First-principles data

crystal; symmetry; case; theory; remark; highest optical phonon frequency at Γ [cm^-1]
Fr6Te2SeS; #143; -; r2SCAN meta-GGA; without LO-TO splitting; 366
VGe2; I4/mmm; -; DFT (PBEsol); without LO-TO splitting; 245
Ag2HgSiSTe3; #8; -; HSE06 hybrid DFT; without LO-TO splitting; 534
CdTa2O6; #44; using the ZnTa2O6 cell parameters; DFT (PBEsol); without LO-TO splitting; 966
TeOF2; #29; -; rVV10; without LO-TO splitting; 690
Nb2RuN; #187; -; PET-OMat-S (machine-learned potential); without LO-TO splitting; 518
AsS2; #12; -; DFT-LDA; without LO-TO splitting; 456
ZrTiSe4Br4; C2; on the lattice of ZrTiS4Br4; MACE-MPA-0+D3(BJ) (machine-learned potential); without LO-TO splitting; 299